- bare W(110) slab, reaction AlMe2(OiPr) → AlC4H10O* + CH3* (AlMe2(OiPr) = isopropoxodimethylaluminium) at a full inhibitor layer of aniline (bound by aniline → C6H6N* + ½ H2; 2.7 per nm²), 1.48 nm² supercell, gas pressure 10 Pa: transition-state theory on rev-vdW-DF2//r²SCAN+rVV10 (remark: not checked against measurements; an unconfirmed saddle; the inhibitors move aside, over an unknown barrier; the top may be a constrained point on the way into the layer; with estimated vibrations) log10 of the rate constant from the adsorbed state in s⁻¹ at 250 °C 1.8
- Si0.5Ge0.5(100)-(2×1), with one H on each dimer atom, reaction Ge-H* + MoO2Cl2 → Ge-MoO2Cl* + HCl, 1.22 nm² cell, gas at 10 Pa: transition-state theory on rev-vdW-DF2//r²SCAN+rVV10 (remark: this method missed its lab check on sticking probabilities; one random arrangement of the alloy; with estimated vibrations) log10 of the net rate per site in s⁻¹ at 150 °C, for this reaction in the absence of competing ones -8.1, log10 of the net rate per site in s⁻¹ at 250 °C, for this reaction in the absence of competing ones -6.6, log10 of the net rate per site in s⁻¹ at 350 °C, for this reaction in the absence of competing ones -5.4, log10 of the net rate per site in s⁻¹ at 450 °C, for this reaction in the absence of competing ones -4.6
- bare NiSi(010) surface, indexed in Pnma with b as the shortest axis, reaction [C4H9S]* + MoO2Cl2 → Cl* + [C4H9S]MoO2Cl at a full inhibitor layer of butanethiol (bound by BuSH → C4H9S* + H*; 4.4 per nm²), less one molecule per cell,, 1.13 nm² supercell, gas pressure 10 Pa: transition-state theory on r²SCAN+rVV10 (remark: not checked against measurements; other bonds change too; the reference layer relaxed to a lower form; the slab has a lower form; with estimated vibrations) log10 of the net rate per site in s⁻¹ at 250 °C, for this reaction in the absence of competing ones 3.9, log10 of the net rate per site in s⁻¹ at 400 °C, for this reaction in the absence of competing ones 3.4, log10 of the net rate per site in s⁻¹ at 550 °C, for this reaction in the absence of competing ones 2.7
- amorphous Al$_2$O$_3$ with 7.2 OH/nm², reaction [C8H17O3P]H* + MoO2Cl2 → [C8H17O3P]MoO2Cl* + HCl at a full inhibitor layer of octylphosphonic acid (bound by OctPO3H2 → OctPO3H2*; 4.5 per nm²), simulation cell cross-section 1.11 nm²: r²SCAN+rVV10 (remark: not checked against measurements; a chelated product may be lower; one patch of a glass that a learned potential made; the reference layer relaxed to a lower form; the slab has a lower form) reaction energy to the fully separated products, referenced to the separated reactants 1.15 eV
- methylated a-SiO$_2$ slab modeling SiOCH, bearing 2.8 Si-CH$_3$ groups and 1.4 OH groups per nm², reaction O-H* + Al(iBu)3 → O-Al(iBu)2* + isobutane (Al(iBu)3 = triisobutylaluminium) at a full inhibitor layer of (dimethylamino)trimethylsilane (bound by SiMe3(NMe2) + H* → SiC3H9* + C2H7N; 0.7 per nm²), 1.45 nm² supercell, gas pressure 10 Pa: transition-state theory on rev-vdW-DF2//r²SCAN+rVV10 (remark: not checked against measurements; one patch of a glass that a learned potential made; the slab may have a lower form; with estimated vibrations) Arrhenius activation energy of the reaction from the adsorbed state at 250 °C 1.44 eV, log10 of the rate constant from the adsorbed state in s⁻¹ at 250 °C -2.1, log10(k$_{rev}$/s⁻¹) at 250 °C -10.8, log10 of the fraction of impinging molecules that react at 250 °C -15.0
- amorphous MoO3 with 4.1 OH per nm² (a model of molybdenum's native oxide), reaction [C2H5O]* + MoO2Cl2 → Cl* + [C2H5O]MoO2Cl at a full inhibitor layer of ethanol (bound by EtOH + OH* → C2H5O* + H2O; 3.4 per nm²), less one molecule per cell,, 1.46 nm² cell: rev-vdW-DF2//r²SCAN+rVV10 (remark: not checked against measurements; in the adsorbed product the ligand only bridges to the surface; one patch of a glass that a learned potential made) ΔE$_{rxn}$ (separated reactants → adsorbed products) -0.43 eV
- rutile SnO$_2$(110) terminated by 4.7 terminal and 4.7 bridging OH groups per nm², RuO4 adsorbed, simulation cell cross-section 1.29 nm²: ωB97M-V//r²SCAN+rVV10 (remark: not checked against measurements; sensitive to the slab's thickness) adsorption energy for molecular (undissociated) adsorption, negative if favourable -0.44 eV
- bare Cu(100) slab, tricarbonyl(trimethylenemethane)ruthenium adsorbed, simulation cell cross-section 1.01 nm²: transition-state theory on optB88-vdW//r²SCAN+rVV10 (remark: not checked against measurements; the adsorbed molecule has a nearly broken bond) activation energy of non-dissociative desorption at 250 °C (Arrhenius) 1.37 eV, log10 of the rate coefficient for molecular desorption in s⁻¹ at 150 °C 1.0, log10 of the rate coefficient for molecular desorption in s⁻¹ at 250 °C 4.2, log10 of the rate coefficient for molecular desorption in s⁻¹ at 350 °C 6.3, log10 of the rate coefficient for molecular desorption in s⁻¹ at 450 °C 7.8
- bare Pt(111), MoO2Cl2 adsorbed on a full inhibitor layer of pyridine (bound by pyridine → C5H4N* + ½ H2; 4.2 per nm²), 1.67 nm² cell: transition-state theory on r²SCAN+rVV10 (remark: not checked against measurements; the adsorbed precursor is ionized, so this holds only at about one per cell; with estimated vibrations) activation energy of non-dissociative desorption at 400 °C (Arrhenius) 0.83 eV, log10 of the pre-exponential factor for molecular desorption in s⁻¹ at 400 °C 16.4, log10 of the rate coefficient for molecular desorption in s⁻¹ at 250 °C 8.4, log10 of the rate coefficient for molecular desorption in s⁻¹ at 400 °C 10.2, log10 of the rate coefficient for molecular desorption in s⁻¹ at 550 °C 11.3
- a-Si$_3$N$_4$ with 4.3 F/nm² and 4.3 NH/nm², reaction N-H* + Hf(MeCp)2Me(OMe) → N-Hf(MeCp)2Me* + MeOH (Hf(MeCp)2Me(OMe) = methoxo(methyl)bis(methylcyclopentadienyl)hafnium), 1.16 nm² supercell, gas pressure 10 Pa: transition-state theory on ωB97M-V//r²SCAN+rVV10 (remark: r2SCAN+rVV10 missed its lab check on sticking probabilities; its edge-sharing tetrahedra may be unusually reactive; one patch of a glass that a learned potential made; the slab has a lower form; with estimated vibrations) log10 of the net rate per site in s⁻¹ at 150 °C, for this reaction in the absence of competing ones -4.9, log10 of the net rate per site in s⁻¹ at 250 °C, for this reaction in the absence of competing ones -4.7, log10 of the net rate per site in s⁻¹ at 350 °C, for this reaction in the absence of competing ones -4.5, log10 of the net rate per site in s⁻¹ at 450 °C, for this reaction in the absence of competing ones -4.4
- pristine (100) surface of TiN, Mo(CO)6 adsorbed on a full inhibitor layer of 1,2,4-triazole (bound by triazole → C2H2N3* + ½ H2; 5.6 per nm²), less one molecule per cell,, simulation cell cross-section 1.78 nm²: rev-vdW-DF2//r²SCAN+rVV10 (remark: not checked against measurements) adsorption energy for molecular (undissociated) adsorption, negative if favourable -0.66 eV
- bare Ru(0001) versus β-Si3N4(0001) with 6.0 Cl and 6.0 NH per nm², initial uptake of tricarbonyl(trimethylenemethane)ruthenium with no inhibitor, precursor at 10 Pa: transition-state theory on r²SCAN+rVV10 (no better than guessing on published processes) (remark: this method missed its lab check on sticking probabilities; first steps on ideal surfaces, not a film's selectivity; this approach missed its lab check on selectivity; uptake on Ru(0001) may be too high) log10(r(Ru(0001))/r(chlorinated Si$_3$N$_4$)) at 150 °C 21.9, log10(r(Ru(0001))/r(chlorinated Si$_3$N$_4$)) at 250 °C 18.3, log10(r(Ru(0001))/r(chlorinated Si$_3$N$_4$)) at 350 °C 15.9
- amorphous HfO$_2$ with 6.7 OH/nm², reaction O-H* + SiMe2(nOct)(NMe2) → O-SiMe2(nOct)* + HNMe2 (SiMe2(nOct)(NMe2) = (dimethylamino)dimethyl(octyl)silane), 2.39 nm² supercell, gas pressure 10 Pa: transition-state theory on ωB97M-V//r²SCAN+rVV10 (remark: not checked against measurements; one patch of a glass that a learned potential made) Arrhenius desorption energy E$_{des}$ of the gaseous product, T = 250 °C 0.62 eV, decadic logarithm of the rate constant for release of the gaseous product from the surface in s⁻¹ at 250 °C 10.3
- bare Mo(110) slab, triisobutylaluminium adsorbed on a full inhibitor layer of butanethiol (bound by BuSH → C4H9S* + ½ H2; 5.9 per nm²), less one molecule per cell,, simulation cell cross-section 1.54 nm²: optB88-vdW//r²SCAN+rVV10 (remark: not checked against measurements) adsorption energy for molecular (undissociated) adsorption, negative if favourable -0.99 eV
- amorphous TiO$_2$ surface with an OH density of 4.1 nm⁻² and chemisorbed O-Ru(C$_6$H$_6$)(chd·H)* formed when Ru(C$_6$H$_6$)(chd) reacts at O-H* with H transferred to the chd ligand, reaction Ru(C6H6)(chd·H)* + H2 → RuH(C6H6)* + chd·H2, 1.46 nm² supercell, gas pressure 10 Pa: transition-state theory on rev-vdW-DF2//r²SCAN+rVV10 (remark: not checked against measurements; one patch of a glass that a learned potential made) Arrhenius desorption energy E$_{des}$ of the gaseous product, T = 250 °C 0.45 eV, decadic logarithm of the rate constant for release of the gaseous product from the surface in s⁻¹ at 250 °C 12.2
- wurtzite-type CoO(0001) surface with a bridging OH coverage of 5.7 nm⁻² (model of the native oxide of Co), reaction MoO2Cl2 → MoO2Cl* + Cl* at a full inhibitor layer of aniline (bound by aniline + OH* → C6H6N* + H2O; 3.6 per nm²), less one molecule per cell,, 1.40 nm² supercell, gas pressure 10 Pa: transition-state theory on rev-vdW-DF2//r²SCAN+rVV10 (remark: not checked against measurements; from a constrained structure, not a true saddle; its electronic state is in doubt; the constraint may raise the top; this method nearly closes the oxide's gap; with estimated vibrations) Arrhenius activation energy of the reaction from the adsorbed state at 400 °C 0.28 eV, log10 of the rate constant from the adsorbed state in s⁻¹ at 400 °C 11.2, log10 of the fraction of impinging molecules that react at 400 °C 0.0
- bare Ru(0001) slab, reaction [C8H20NSi]* + HfCp(NMe2)3 → NMe2* + [C8H20NSi]Hf(C5H5)(NMe2)2* (HfCp(NMe2)3 = (cyclopentadienyl)tris(dimethylamido)hafnium) at a full inhibitor layer of butyl(dimethylamino)dimethylsilane (bound by SiMe2(nBu)(NMe2) → SiC8H20N* + ½ H2; 1.9 per nm²), 1.57 nm² supercell, gas pressure 10 Pa: transition-state theory on r²SCAN+rVV10 (remark: not checked against measurements; from a constrained structure, not a true saddle; the final products' energy is unknown; with estimated vibrations) log10 of the net rate per site in s⁻¹ at 150 °C, for this reaction in the absence of competing ones -31.4, log10 of the net rate per site in s⁻¹ at 250 °C, for this reaction in the absence of competing ones -26.7, log10 of the net rate per site in s⁻¹ at 350 °C, for this reaction in the absence of competing ones -23.5
- uncovered cubic TaN(100) in a distorted form, reaction RuCpEt(CO)2 → C9H9O2Ru* + H* (by C-H scission, on the surface's metal atoms; RuCpEt(CO)2 = dicarbonyl(cyclopentadienyl)(ethyl)ruthenium), simulation cell cross-section 1.54 nm²: r²SCAN+rVV10 (remark: not checked against measurements; a structure isn't fully relaxed; the ideal slab's distortion is peculiar to this cell) ΔE$_{rxn}$ (separated reactants → adsorbed products) -3.23 eV
- hydroxylated wurtzite ZnO(0001), with 5.6 bridging OH per nm², reaction Ru(tmm)(CO)3 → Ru(tmm)(CO)2* + CO (Ru(tmm)(CO)3 = tricarbonyl(trimethylenemethane)ruthenium) at a full inhibitor layer of (dimethylamino)trimethylsilane (bound by SiMe3(NMe2) + H* → SiC3H9* + C2H7N; 2.8 per nm²), less one molecule per cell,, 1.44 nm² cell, gas at 10 Pa: transition-state theory on HSE06-D3(BJ)//r²SCAN+rVV10 (remark: not checked against measurements; from a constrained structure, not a true saddle; the polar slab has an unscreened field; with estimated vibrations) log10 of the rate constant from the adsorbed state in s⁻¹ at 250 °C -5.1
- bare C54 TiSi$_2$(001) surface, reaction HfCl4 → HfCl3* + Cl* at a full inhibitor layer of pyridine (bound by pyridine → C5H4N* + H*; 3.8 per nm²), less one molecule per cell,, 1.57 nm² supercell, gas pressure 10 Pa: transition-state theory on rev-vdW-DF2//r²SCAN+rVV10 (remark: not checked against measurements; a higher saddle may lie on the way; the slab has a lower form; with estimated vibrations) Arrhenius activation energy of the reaction from the adsorbed state at 250 °C 1.58 eV, log10 of the rate constant from the adsorbed state in s⁻¹ at 250 °C -2.1, lg(r$_f$ / s⁻¹) per site, reverse reaction excluded, T = 250 °C -2.1
- non-crystalline RuO$_2$ skin on Ru(0001) carrying 3.8 OH groups per nm² (native oxide of ruthenium, modelled), H2 adsorbed on a full inhibitor layer of butanethiol (bound by BuSH + OH* → C4H9S* + H2O; 3.8 per nm²), simulation cell cross-section 1.57 nm²: transition-state theory on r²SCAN+rVV10 (remark: this method missed its lab check on layers' densities and losses; a structure isn't fully relaxed; one patch of a glass that a learned potential made) activation energy of non-dissociative desorption at 250 °C (Arrhenius) 0.29 eV, log10 of the pre-exponential factor for molecular desorption in s⁻¹ at 250 °C 15.6, log10 of the rate coefficient for molecular desorption in s⁻¹ at 150 °C 12.1, log10 of the rate coefficient for molecular desorption in s⁻¹ at 250 °C 12.8
- clean CoSi$_2$(111) surface with Si-Co-Si trilayer termination, reaction aniline → NHPh* + H* (by N-H scission), 1.10 nm² supercell, gas pressure 10 Pa: transition-state theory on optB88-vdW//r²SCAN+rVV10 (remark: r2SCAN+rVV10 missed its lab check on sticking probabilities; assumes that the H is carried off; with estimated vibrations) log10 of the net rate per site in s⁻¹ at 150 °C, for this reaction in the absence of competing ones 2.1, log10 of the net rate per site in s⁻¹ at 250 °C, for this reaction in the absence of competing ones 1.6, log10 of the net rate per site in s⁻¹ at 350 °C, for this reaction in the absence of competing ones 1.3, log10 of the net rate per site in s⁻¹ at 450 °C, for this reaction in the absence of competing ones 1.1
- amorphous WO$_3$ with 4.1 OH/nm² (model of the native oxide on W), MoO2Cl2 adsorbed on a full inhibitor layer of trimethoxy(propyl)silane (bound by Si(nPr)(OMe)3 + H* → SiC5H13O2* + CH4O; 2.0 per nm²), less one molecule per cell,, 1.46 nm² supercell, gas pressure 10 Pa: transition-state theory on rev-vdW-DF2//r²SCAN+rVV10 (remark: not checked against measurements; one patch of a glass that a learned potential made; with estimated vibrations) log10 of the fractional coverage of physisorbed or chemisorbed intact molecules in equilibrium with the gas at 400 °C, not counting reactions -8.6
- Cl/Si(100)-(2×1) at one Cl per dimer atom, reaction Ru(PhEt)(Et-chd) → Ru(PhEt)* + Et-chd (Ru(PhEt)(Et-chd) = (1-ethyl-1,4-cyclohexadiene)(ethylbenzene)ruthenium), simulation cell cross-section 1.18 nm²: r²SCAN+rVV10 (remark: not checked against measurements) ΔE$_{rxn}$ (separated reactants → adsorbed products) 0.69 eV, reaction energy to the fully separated products, referenced to the separated reactants 1.20 eV, E$_{des}$ of the gaseous product 0.51 eV
- Cu$_2$O(100) with 5.6 bridging OH per nm² (a model of copper's native oxide), carrying the product of O-H* + MoF$_6$ → O-MoF$_5$* + HF, reaction MoF5* + H2 → MoHF4* + HF, 1.43 nm² supercell, gas pressure 10 Pa: transition-state theory on HSE06-D3(BJ)//r²SCAN+rVV10 (remark: not checked against measurements; a lower path may exist; a spin crossing wasn't calculated; its electronic state is in doubt; other bonds change too; the precursor's own reaction is doubtful; the saddle covers only part of the step) log10 of the net rate per site in s⁻¹ at 150 °C, for this reaction in the absence of competing ones -10.9, log10 of the net rate per site in s⁻¹ at 250 °C, for this reaction in the absence of competing ones -7.7, log10 of the net rate per site in s⁻¹ at 350 °C, for this reaction in the absence of competing ones -5.7, log10 of the net rate per site in s⁻¹ at 450 °C, for this reaction in the absence of competing ones -4.4